Simulation summary

We ran HSE06+D3(BJ) on Ti3Te5Se (R3) and found that its formation energy from the elements is -0.90 eV/atom.
When KLiB2O4 (I-4) is calculated with r2SCAN, the formation energy from the elements is -2.23 eV/atom.
When tetragonal MgSc2Zr (P4mm) is calculated with PBEsol, the formation energy from the elements is 0.01 eV/atom.
When orthorhombic InKSe4TaTl (I222) is calculated with PET-OMAD-S+D3(BJ) (machine-learned potential), the formation energy from the elements is -0.61 eV/atom.
When triclinic Be2SSe4TeZn4 (P1) is calculated with SCAN+rVV10 (remark: doubtful: it includes the strain energy of another functional's geometry), the formation energy from the elements is -0.74 eV/atom.
When tetragonal AgSr2Zn (P4/mmm) is calculated with PBEsol, the formation energy from the elements is -0.17 eV/atom.
We ran PET-MAD-S 1.6 (machine-learned potential) on Mg7In (Fm-3m) and found that its formation energy from the elements is -0.05 eV/atom.
We ran TM on hexagonal Au2CaGa3 (P6/mmm) and found that its formation energy from the elements is -0.42 eV/atom.
When monoclinic AsB2Bi3Ga2 (C2) is calculated with HSE06, the formation energy from the elements is 0.31 eV/atom.
When tetragonal Hg2In2Sr (I4/mmm) is calculated with RPA@r²SCAN, the formation energy from the elements is -0.35 eV/atom.
We ran MACE-MPA-0 (machine-learned potential) on cubic AuCuLa2 (Fm-3m) and found that its formation energy from the elements is -0.45 eV/atom.
When orthorhombic AlMoNi (Imma) is calculated with PBEsol, the formation energy from the elements is -0.36 eV/atom.
We ran PBEsol on tetragonal Na2SiTe4Zn (I-4) and found that its formation energy from the elements is -0.46 eV/atom.
We ran HSE06 on orthorhombic AuCuHfNi (Pmmm) (remark: doubtful: it includes the strain energy of another functional's geometry) and found that its formation energy from the elements is -0.12 eV/atom.
When Sn2Bi2Te5 (Cm) is calculated with r²SCAN+SOC, the formation energy from the elements is -0.19 eV/atom.
When tetragonal Li5PSe (P4/mmm) is calculated with r2SCAN, the formation energy from the elements is -1.01 eV/atom.
We ran SevenNet-0 (machine-learned potential) on tetragonal CaNNbO2 (I4cm) and found that its formation energy from the elements is -2.21 eV/atom.
When AlYSn2 (I4/mmm) is calculated with optB88-vdW (remark: doubtful: it includes the strain energy of another functional's geometry), the formation energy from the elements is -0.33 eV/atom.
We ran r2SCAN on monoclinic AgAu2CuIn2 (C2) and found that its formation energy from the elements is -0.09 eV/atom.
When rhombohedral Sc2Se3 (R-3c) is calculated with revTPSS, the formation energy from the elements is -1.76 eV/atom.
We ran PET-OMat-S+D3(BJ) (machine-learned potential) on monoclinic BrI3MgV (C2/m) and found that its formation energy from the elements is -1.13 eV/atom.
We ran r2SCAN on orthorhombic GeHf2Si (Amm2) and found that its formation energy from the elements is -0.75 eV/atom.
When ZnCd3STe3 (Cm) is calculated with PBEsol, the formation energy from the elements is -0.44 eV/atom.
We ran r2SCAN on Y2Cu3Zn (R-3m) and found that its formation energy from the elements is -0.21 eV/atom.